Simulation summary

We ran DFT (r2SCAN) on BaGd2O4 [Pnma] and found that its shear modulus is 57 GPa and its Young's modulus is 148 GPa. We ran AFQMC on the volume (with the RPA's size correction) on Zn2TeO5 [C2/c] and found that its bulk modulus by AFQMC is 151.2 GPa, its volume by AFQMC is 11.13 Å³ per atom and its correction by AFQMC to the volume is -0.4 %. When Ta2Cr2C3 [#12] is calculated with DFT (r2SCAN), the density is 10.76 g/cm³, the energy above competing phases is -1 meV/atom, the cohesive energy is 6.93 eV/atom and the states at Fermi level is 0.35 per eV per atom. When CsLi2(OH)3 [#11] is calculated with hybrid DFT (HSE06), the calculated least direct gap is 5.92 eV, the density is 3.11 g/cm³ and the energy above competing phases is -14 meV/atom. We ran hybrid DFT (HSE06) on CsAg3Se2 [#12] and found that its calculated band gap is 0.97 eV. We ran AMSET (on r2SCAN's bands) on Te2Se [P63mc] and found that its mobility of electrons in the cell is 214.7 cm²/(V s) and its mobility of holes in the cell is 76.1 cm²/(V s). When orthorhombic SiS2 [Ibam] is calculated with diffusion Monte Carlo on cohesion (with LDA's fixed nodes), the cohesive energy by diffusion Monte Carlo is 4.32 eV per atom. In experiments on it, the cohesive energy is 4.21 eV per atom (heats of formation). We ran DFT (r2SCAN) on ZnBeO2 [#26] and found that its bulk modulus is 179 GPa. When wurtzite LaN is calculated with r2SCAN+rVV10, the density is 5.87 g/cm³, the energy above competing phases is 56 meV/atom and the cohesive energy is 6.05 eV/atom. Measurements on LaN (Fm-3m) find a density of 6.73 g/cm³ and a cohesive energy of 1205 kJ/mol (heats of formation). When beta-Y2Si2O7 [#12] is calculated with derived from the RPA on the volume (on r2SCAN's orbitals), the density by the RPA is 4.01 g/cm³. Measurements on it find a density of 4.05 g/cm³ (keiviite, monoclinic, thortveitite group). When Ta4BeB3 (213) [#38] is calculated with DFT (r2SCAN), the surface energy is 3.71 J/m2. We ran DFT (r2SCAN) on Sr2PtH6 [#64] and found that its density is 5.75 g/cm³, its energy above competing phases is -30 meV/atom and its cohesive energy is 3.26 eV/atom.